Calculated properties

At the r²SCAN+rVV10 level, the reaction AlMe3 → C3H8Al* + H* (by C-H scission; AlMe3 = trimethylaluminium) on bare Cu(111) (0.88 nm² cell) shows a net Bader charge of the reacting Cu atom at the TS of 0.14 e, a net Bader charge of the reacting C atom at the TS of -0.76 e and a net Bader charge of the reacting H atom at the TS of -0.12 e.